ferroelectric orthorhombic HfO2, In incorporated on the Hf sublattice (In_Hf), charge -2, spin 1/2, about C1 symmetry, nucleus: O with 3 Hf at 2.09 to 2.20 Å and 1 In at 2.41 Å, 2.41 Å from the atom with the most spin
functional: hybrid DFT (HSE06)
remark: this charge is never the stable one; the electron may be partly the host's own
¹⁷O principal hyperfine coupling constant (smallest in magnitude): -38.1 MHz
principal component of A(¹⁷O) with the second-largest magnitude: -38.2 MHz
largest-magnitude principal value of the ¹⁷O hyperfine tensor: -47.2 MHz
core-polarization contribution to the ¹⁷O isotropic hyperfine coupling constant: 1.53 MHz

ordered Hf0.5Zr0.5O2 (space group Pc), La-Ti pair (La_Hf–Ti_Hf), polar orthorhombic phase, Hf and Zr in alternate (001) planes, charge 0, spin 1/2, about C1 symmetry, nucleus: O with 1 Hf at 2.13 Å, 1 Ti at 2.16 Å, 1 O at 2.23 Å and 1 Zr at 2.26 Å, with the most spin
functional: hybrid DFT (HSE06)
remark: a lower, rearranged state exists
¹⁷O principal hyperfine coupling constant (smallest in magnitude): 33.8 MHz
principal component of A(¹⁷O) with the second-largest magnitude: 36.1 MHz
largest-magnitude principal value of the ¹⁷O hyperfine tensor: -258 MHz
core-polarization contribution to the ¹⁷O isotropic hyperfine coupling constant: 84.7 MHz

corundum (Al2O3), Os incorporated on the Al sublattice (Os_Al), charge -2, spin 1/2, about C1 symmetry, nucleus: O with 3 Al at 1.75 to 1.86 Å and 1 Os at 2.28 Å, 2.28 Å from the atom with the most spin
functional: hybrid DFT (HSE06)
remark: this charge is never the stable one
¹⁷O principal hyperfine coupling constant (smallest in magnitude): -97.5 MHz
principal component of A(¹⁷O) with the second-largest magnitude: -97.6 MHz
largest-magnitude principal value of the ¹⁷O hyperfine tensor: -134 MHz
core-polarization contribution to the ¹⁷O isotropic hyperfine coupling constant: 8.29 MHz

MgO, F-Ti pair (F_O–Ti_Mg), charge 0, spin 3/2, about Cs symmetry, nucleus: O with 6 Mg at 2.09 to 2.11 Å, 3.58 Å from the atom with the most spin
functional: hybrid DFT (HSE06)
¹⁷O principal hyperfine coupling constant (smallest in magnitude): -15.8 MHz
principal component of A(¹⁷O) with the second-largest magnitude: -15.8 MHz
largest-magnitude principal value of the ¹⁷O hyperfine tensor: -19.5 MHz
core-polarization contribution to the ¹⁷O isotropic hyperfine coupling constant: 0.54 MHz

quartz (SiO2) (space group P3221), B-S pair (B_Si–S_O), charge 0, spin 1/2, about C1 symmetry, nucleus: O with 2 Si at 1.61 Å, 3.02 Å from the atom with the most spin
functional: hybrid DFT (HSE06)
¹⁷O principal hyperfine coupling constant (smallest in magnitude): -5.32 MHz
principal component of A(¹⁷O) with the second-largest magnitude: -5.36 MHz
largest-magnitude principal value of the ¹⁷O hyperfine tensor: -12.0 MHz
core-polarization contribution to the ¹⁷O isotropic hyperfine coupling constant: 1.49 MHz

cubic Y2O3 (space group Ia-3), Al-Al pair (Al_Y–Al_Y), charge +1, spin 1/2, on the Y site with 6 O at a mean 2.28 Å and the Y site with 6 O at a mean 2.28 Å, about C1 symmetry, nucleus: O with 1 Al at 1.97 Å and 2 Y at 2.50 to 2.52 Å, with the most spin
functional: hybrid DFT (HSE06)
remark: a lower, rearranged state exists
¹⁷O principal hyperfine coupling constant (smallest in magnitude): 75.5 MHz
principal component of A(¹⁷O) with the second-largest magnitude: 75.7 MHz
largest-magnitude principal value of the ¹⁷O hyperfine tensor: -297 MHz
core-polarization contribution to the ¹⁷O isotropic hyperfine coupling constant: 107 MHz

rutile TiO2 (space group P42/mnm), Ga on Ti's site next to Ga on Ti's site, charge -1, spin 1/2, about C2 symmetry, nucleus: O with 3 Ti at 1.94 to 2.00 Å, 2.74 Å from the atom with the most spin, mean of 4 alike
functional: hybrid DFT (HSE06)
remark: this charge is never the stable one
¹⁷O principal hyperfine coupling constant (smallest in magnitude): 0.28 MHz
principal component of A(¹⁷O) with the second-largest magnitude: 0.36 MHz
largest-magnitude principal value of the ¹⁷O hyperfine tensor: -9.90 MHz
core-polarization contribution to the ¹⁷O isotropic hyperfine coupling constant: 2.69 MHz

monoclinic Ga2O3, Zn-Li pair (Zn_Ga–Li_i), charge +2, spin 1, on the Ga site with 4 O at a mean 1.84 Å, about Cs symmetry, nucleus: O with 3 Ga at 1.86 to 1.99 Å, 2.43 Å from the atom with the most spin, mean of 2 alike
functional: hybrid DFT (HSE06)
¹⁷O principal hyperfine coupling constant (smallest in magnitude): -7.23 MHz
principal component of A(¹⁷O) with the second-largest magnitude: -7.34 MHz
largest-magnitude principal value of the ¹⁷O hyperfine tensor: -52.2 MHz
core-polarization contribution to the ¹⁷O isotropic hyperfine coupling constant: 12.7 MHz

tetragonal GeO2, Hg incorporated on the Ge sublattice (Hg_Ge), charge +1, spin 1/2, about D2h symmetry, nucleus: O with 3 Ge at 1.86 to 1.89 Å, 4.38 Å from the atom with the most spin, mean of 2 alike
functional: hybrid DFT (HSE06)
¹⁷O principal hyperfine coupling constant (smallest in magnitude): -5.19 MHz
principal component of A(¹⁷O) with the second-largest magnitude: -5.35 MHz
largest-magnitude principal value of the ¹⁷O hyperfine tensor: -27.0 MHz
core-polarization contribution to the ¹⁷O isotropic hyperfine coupling constant: 5.80 MHz

zircon-type HfSiO4, La incorporated on the Hf sublattice (La_Hf), charge +1, spin 1, about C1 symmetry, nucleus: O with 1 Si at 1.65 Å and 2 Hf at 2.16 to 2.29 Å, 2.26 Å from the atom with the most spin
functional: hybrid DFT (HSE06)
remark: the defect's images may have set the spin's place
¹⁷O principal hyperfine coupling constant (smallest in magnitude): -0.22 MHz
principal component of A(¹⁷O) with the second-largest magnitude: 0.41 MHz
largest-magnitude principal value of the ¹⁷O hyperfine tensor: -78.5 MHz
core-polarization contribution to the ¹⁷O isotropic hyperfine coupling constant: 22.1 MHz

tetragonal SrTiO3 (space group I4/mcm), Rh incorporated on the Ti sublattice (Rh_Ti), charge 0, spin 1/2, about C1 symmetry, nucleus: O with 2 Ti at 1.93 to 1.98 Å and 2 Sr at 2.64 to 2.68 Å, 4.26 Å from the atom with the most spin
functional: hybrid DFT (HSE06)
remark: some of the distortion may be the host's own
¹⁷O principal hyperfine coupling constant (smallest in magnitude): 0.02 MHz
principal component of A(¹⁷O) with the second-largest magnitude: -0.03 MHz
largest-magnitude principal value of the ¹⁷O hyperfine tensor: -3.44 MHz
core-polarization contribution to the ¹⁷O isotropic hyperfine coupling constant: 0.85 MHz

monoclinic ZrO2 (space group P21/c), Ni incorporated on the Zr sublattice (Ni_Zr), charge -2, spin 1, about C1 symmetry, nucleus: O with 3 Zr at 2.10 to 2.22 Å and 1 Ni at 2.27 Å, 2.27 Å from the atom with the most spin
functional: hybrid DFT (HSE06)
¹⁷O principal hyperfine coupling constant (smallest in magnitude): -7.71 MHz
principal component of A(¹⁷O) with the second-largest magnitude: -7.77 MHz
largest-magnitude principal value of the ¹⁷O hyperfine tensor: -16.6 MHz
core-polarization contribution to the ¹⁷O isotropic hyperfine coupling constant: 1.72 MHz